At the r2SCAN level, MgHf3In4 (Pmna) shows an average Bader volume of Mg of 6.9 Å³, an average Bader volume of Hf of 19.4 Å³ and an average Bader volume of In of 26.7 Å³.
According to r2SCAN, Tb2Se3 (Pnma) has an average Bader volume of Tb of 16.8 Å³ and an average Bader volume of Se of 30.0 Å³.
At the r2SCAN level, Ag4MgF7 (C2/m) shows an average Bader volume of Ag of 16.8 Å³, an average Bader volume of Mg of 4.2 Å³ and an average Bader volume of F of 12.4 Å³.
According to r2SCAN, Sr2EuV2O8 (R-3m) has an average Bader volume of Sr of 16.1 Å³, an average Bader volume of Eu of 18.2 Å³, an average Bader volume of V of 7.3 Å³ and an average Bader volume of O of 14.6 Å³.
According to r2SCAN+rVV10, LaIrIn2Te (P4/mmm) has an average Bader volume of La of 23.8 Å³, an average Bader volume of Ir of 25.8 Å³, an average Bader volume of In of 24.1 Å³ and an average Bader volume of Te of 45.7 Å³.
At the r2SCAN+rVV10 level, TlAgThCl6 (P-31c) shows an average Bader volume of Tl of 32.5 Å³, an average Bader volume of Ag of 19.4 Å³, an average Bader volume of Th of 20.2 Å³ and an average Bader volume of Cl of 34.2 Å³.
At the r2SCAN+U level, BaSr7Mn3Ti5O24 (Cm) shows an average Bader volume of Ba of 19.5 Å³, an average Bader volume of Sr of 15.2 Å³, an average Bader volume of Mn of 6.7 Å³, an average Bader volume of Ti of 6.6 Å³ and an average Bader volume of O of 12.0 Å³.
According to r2SCAN+U+rVV10, VO(OH)2 (vanadyl hydroxide) (C2/c) has an average Bader volume of V of 7.3 Å³, an average Bader volume of O of 13.3 Å³ and an average Bader volume of H of 1.4 Å³.
According to r2SCAN, TiTaNi6 (P-6m2) has an average Bader volume of Ti of 9.0 Å³, an average Bader volume of Ta of 12.4 Å³ and an average Bader volume of Ni of 12.0 Å³.
At the r2SCAN+rVV10 level, Cs4BeBi2 (R-3m) shows an average Bader volume of Cs of 45.1 Å³, an average Bader volume of Be of 7.5 Å³ and an average Bader volume of Bi of 74.2 Å³.
At the r2SCAN+rVV10 level, KCuUSe3 (Cmcm) shows an average Bader volume of K of 21.0 Å³, an average Bader volume of Cu of 14.5 Å³, an average Bader volume of U of 20.4 Å³ and an average Bader volume of Se of 33.4 Å³.
According to r2SCAN, LaSc5Ag4 (P4/mmm) has an average Bader volume of La of 35.9 Å³, an average Bader volume of Sc of 14.1 Å³ and an average Bader volume of Ag of 28.8 Å³.
At the r2SCAN level, Ti2Ta4W3 (P-3m1) shows an average Bader volume of Ti of 10.6 Å³, an average Bader volume of Ta of 17.1 Å³ and an average Bader volume of W of 20.9 Å³.
According to r2SCAN+rVV10, Au2SnTe3 (Imm2) has an average Bader volume of Au of 29.3 Å³, an average Bader volume of Sn of 27.7 Å³ and an average Bader volume of Te of 35.3 Å³.
At the r2SCAN level, VNi6Rh (Amm2) shows an average Bader volume of V of 9.1 Å³, an average Bader volume of Ni of 11.0 Å³ and an average Bader volume of Rh of 14.7 Å³.
According to r2SCAN, Y4Al3Sn (Pmm2) has an average Bader volume of Y of 18.8 Å³, an average Bader volume of Al of 31.0 Å³ and an average Bader volume of Sn of 39.6 Å³.
According to r2SCAN, Mg16AuZn12 (Cm) has an average Bader volume of Mg of 7.6 Å³, an average Bader volume of Au of 38.1 Å³ and an average Bader volume of Zn of 30.1 Å³.
According to r2SCAN, Ba3Zn2Ge3 (Cmcm) has an average Bader volume of Ba of 28.2 Å³, an average Bader volume of Zn of 20.3 Å³ and an average Bader volume of Ge of 30.9 Å³.
At the r2SCAN level, Hf2TaCo2 (Immm) shows an average Bader volume of Hf of 14.8 Å³, an average Bader volume of Ta of 18.2 Å³ and an average Bader volume of Co of 17.2 Å³.
According to r2SCAN+U, RbMnF4·H2O (C2/c) has an average Bader volume of Rb of 25.3 Å³, an average Bader volume of Mn of 7.7 Å³, an average Bader volume of O of 17.7 Å³, an average Bader volume of H of 1.7 Å³ and an average Bader volume of F of 15.0 Å³.
At the r2SCAN level, Sr2Pd2In (C2/c) shows an average Bader volume of Sr of 20.4 Å³, an average Bader volume of Pd of 28.7 Å³ and an average Bader volume of In of 30.2 Å³.
At the r2SCAN level, Ca2LuTaO6 (P21/c) shows an average Bader volume of Ca of 11.8 Å³, an average Bader volume of Lu of 11.5 Å³, an average Bader volume of Ta of 8.9 Å³ and an average Bader volume of O of 14.0 Å³.
At the r2SCAN+U level, La2NiPdO6 (R-3) shows an average Bader volume of La of 17.5 Å³, an average Bader volume of Ni of 8.1 Å³, an average Bader volume of Pd of 10.5 Å³ and an average Bader volume of O of 11.4 Å³.
According to r2SCAN, Y6CoIn2 (Fm-3m) has an average Bader volume of Y of 21.4 Å³, an average Bader volume of Co of 26.8 Å³ and an average Bader volume of In of 48.5 Å³.
At the r2SCAN level, NbZn3Al3 (R-3m) shows an average Bader volume of Nb of 17.6 Å³, an average Bader volume of Zn of 17.5 Å³ and an average Bader volume of Al of 16.0 Å³.
At the r2SCAN level, KMgPO4 (potassium magnesium phosphate) (P21/c) shows an average Bader volume of K of 20.7 Å³, an average Bader volume of Mg of 5.1 Å³, an average Bader volume of P of 2.8 Å³ and an average Bader volume of O of 18.4 Å³.
At the r2SCAN level, Sc3PdS (Cmcm) shows an average Bader volume of Sc of 13.2 Å³, an average Bader volume of Pd of 35.1 Å³ and an average Bader volume of S of 25.0 Å³.
At the r2SCAN level, Sc2RuSi2 (C2/m) shows an average Bader volume of Sc of 11.5 Å³, an average Bader volume of Ru of 21.9 Å³ and an average Bader volume of Si of 20.4 Å³.
According to r2SCAN+U, BaCaCoF6 (P-31c) has an average Bader volume of Ba of 26.6 Å³, an average Bader volume of Ca of 11.7 Å³, an average Bader volume of Co of 9.3 Å³ and an average Bader volume of F of 17.2 Å³.
At the r2SCAN level, Ba2Mg3Al (R-3m) shows an average Bader volume of Ba of 32.1 Å³, an average Bader volume of Mg of 26.2 Å³ and an average Bader volume of Al of 47.2 Å³.
According to r2SCAN, RuAl12 (Im-3) has an average Bader volume of Ru of 36.5 Å³ and an average Bader volume of Al of 14.3 Å³.
According to r2SCAN, YMnRuC2 (I-4m2) has an average Bader volume of Y of 14.8 Å³, an average Bader volume of Mn of 9.4 Å³, an average Bader volume of Ru of 14.3 Å³ and an average Bader volume of C of 12.7 Å³.